Simulation summary

With r2SCAN, we obtain for the (100) surface of YbMgGe (Pnma) (14.4 Å film) (remark: 4f levels left out) an IP of 2.08 eV.
Calculations on a sheet of I2 O1 Ta1 with LDA yield an IP of 5.00 eV.
Calculations on Cd4 Te5 Zn1 (100) (I-4) (t_film = 20.2 Å) with r2SCAN yield an IP of 5.38 eV.
Calculations on the (010) surface of Ge2SeTe (Cm) (4.0 Å film) with vdW-DF3-opt2 yield an IP of 5.13 eV.
With LDA, we obtain for F1 H2 K3 (100) (Immm) (t_film = 3.9 Å) an IP of 3.48 eV.
Calculations on the (010) surface of ScAuSnS2Se (Cmcm) (14.0 Å film) with r2SCAN+SOC yield an IP of 5.08 eV.
With HSE06, we obtain for Cd1 Li2 S4 Si1 (100) (I-4) (t_film = 5.6 Å) an IP of 6.19 eV.
With HISS, we obtain for Cs2 F6 Fe1 Rb1 (110) (Fm-3m) (t_film = 9.7 Å) an IP of 8.26 eV.
Calculations on Cd1 Mg1 Se1 Te1 (010) (Cc) (t_film = 17.6 Å) with PBEsol yield an IP of 5.76 eV.
Calculations on the (11-20) surface of MgAcReO6 (P312) (10.5 Å film) with revTPSS yield an IP of 6.25 eV.
With optB86b-vdW, we obtain for the (010) face of lithium azide (LiN3) (C2/m) (t_film = 8.2 Å) an IP of 5.95 eV.
With BLYP, we obtain for Cd2 Se1 Te1 (110) (I-42d) (t_film = 6.7 Å) an IP of 5.26 eV.
Calculations on As1 Ca2 Cd1 Sb1 (100) (Cmc2_1) (t_film = 8.8 Å) with WC yield an IP of 3.43 eV.
With HISS, we obtain for a (010) film of Cd1 Mg1 Te5 Zn3 (~9 Å thick, indexed on the ordered crystal's axes) an IP of 6.12 eV.
With HSE06, we obtain for Cl1 O3 Se1 Sm1 (010) (Pnma) (t_film = 7.1 Å) an IP of 8.14 eV.
Calculations on Pb5 Se2 Te3 (100) (Immm) (t_film = 6.7 Å) with HSE06 (remark: doubtful: the cells may differ in a second way, such as a distortion that only some of them made, so their differences needn't come from the stated change) yield an IP of 4.84 eV.
With HSE06, we obtain for stannite-type Cu2HgSiTe4 (100) (t_film = 6.1 Å) an IP of 5.39 eV.
Calculations on H2 K1 N1 (010) (P2_12_12) (t_film = 10.5 Å) with r2SCAN yield an IP of 3.12 eV.
Calculations on the (010) surface of Sr2Bi2O2Te3 (C2/m) (8.5 Å film) with vdW-DF2 yield an IP of 4.58 eV.
With r2SCAN+D4, we obtain for F1 P1 Ra1 Zn1 (101) (P4/nmm) (t_film = 7.6 Å) an IP of 4.14 eV.
With PBEsol, we obtain for a sheet of Al1 Cl1 S1 (remark: doubtful) an IP of 7.74 eV.
With HSEsol, we obtain for Cr1 La2 O6 Zn1 (11-20) (R-3) (t_film = 11.1 Å) an IP of 6.37 eV.
Calculations on a sheet of S3 Te1 W2 (P2/m) (number of layers: 2) with r2SCAN+D3(BJ) yield an IP of 5.82 eV.
Calculations on the (11-20) surface of BaGaGeH (P3m1) (6.5 Å film) with LDA yield an IP of 3.60 eV.
With TM, we obtain for a sheet of Bi1 Sb1 Te3 (Pmn2_1) (thickness 1 layer) an IP of 5.01 eV.
With r2SCAN+SOC, we obtain for the (110) surface of Rb2PdF3Cl (Amm2) (8.9 Å film) an IP of 4.88 eV.
Calculations on a sheet of Ni1 P1 Se3 (C2/m) (number of layers: 2) with HSE06 (remark: not the ground state) yield an IP of 5.73 eV.
Calculations on the (001) surface of Sr2Sn (Pnma) (20.0 Å film) with r2SCAN yield an IP of 2.58 eV.
With HSE06, we obtain for As2 Ga2 In1 Sb1 (100) (Imm2) (t_film = 8.4 Å) an IP of 5.11 eV.
Calculations on Pd1 S1 Sn1 (001) (P2_13) (t_film = 12.2 Å) with r2SCAN yield an IP of 5.12 eV.
Calculations on a sheet of Ge4 S1 Se3 with LDA yield an IP of 4.60 eV.
Calculations on O4 Ta1 Y1 (100) (Pmn2_1) (t_film = 10.6 Å) with PBEsol (remark: doubtful: the cells may differ in a second way, such as a distortion that only some of them made, so their differences needn't come from the stated change) yield an IP of 5.79 eV.